{"formula": "Ti3S5Te", "sg": "#157", "case": "in the unit cell of Hf3S5Te", "xc": "SG4", "remark": "doubtful: the gap is so narrow that the bands may be inverted", "electron effective mass [m_e]": 1.34}
{"formula": "PbH3BrClF", "sg": "#62", "case": "at 4 GPa", "xc": "r2SCAN+rVV10", "electron effective mass [m_e]": 0.88}